First-principles data

Compound	Space group	Case	Method	Remark	Result
Bi4 Ge1 Te7	P-3m1, trigonal	mercury replacing bismuth (HgBi) (site 1 of 2), 1 in 12	r2SCAN+rVV10	-	substitution energy 1.0 eV
Cl2 Cu3 H6 O6 Zn1	P-3m1, trigonal	-	PBEsol+U	-	largest spin moment on one atom 0.700 μB
Ca2 Hf1 Sb4 Zr1	P2/m, monoclinic	neutral antisite zirconium on the hafnium sublattice (ZrHf), 32-atom cell	AM05	-	density of states within about 0.4 eV of the Fermi level 0.288 states/eV per atom
Al7 Rh1 Ru6	P4/mmm, tetragonal	manganese replacing ruthenium (MnRu) (site 3 of 3), 16.7% Mn	HISS	-	density of states within about 0.4 eV of the Fermi level 0.373 states/eV per atom; spin polarisation near the Fermi level 0.80 %; net spin moment of the cell 3.225 μB; largest spin moment on one atom 3.866 μB
Ba1 Ca1 N1 Sb1 Zn1	P21/m, monoclinic	-	GGA-PBEsol	-	volume 24 Å³ per atom
O16 Sn1 Ti3 Zr4	Pmm2, orthorhombic	-	rigid-ion Morse (force field)	doubtful: the cell and its end members may not have kept one structure	energy of mixing from ZrTiO4 and ZrSnO4 in the Pmma structure 4.031 meV/atom
Al1 N1 Ni1 Sc1 (100) surface	P4/nmm, tetragonal	9.9 Å film	GGA-PBEsol	-	density of states within about 0.2 eV of the Fermi level 0.502 states/eV per atom
Cu2 Ni1 Pd1	R-3m, rhombohedral	-	r2SCAN meta-GGA	-	density of states within about 0.2 eV of the Fermi level 0.679 states/eV per atom; mean Fermi velocity 4.353 10⁵ m/s; spin polarisation near the Fermi level -43.18 %; largest spin moment on one atom 0.447 μB
F6 Mo1 V1	R-3, rhombohedral	-	r2SCAN+rVV10	-	net moment 0.6 μB per atom
GdBiO4	P21/c	(001) surface, 7.7 Å film	GGA-PBEsol	-	net moment 1.2 μB per atom
Cu2 Ga4 P2 S3 Se1	C2, monoclinic	-	PET-OMAD-S (machine-learned potential)	-	transverse speed of sound in a polycrystal 2.795 km/s; elastic Debye temperature 346.1 K
Bi2 Hg1 (10-10) surface	P-3m1, trigonal	15.6 Å film	HISS+SOC	-	calculated band gap 0.0 eV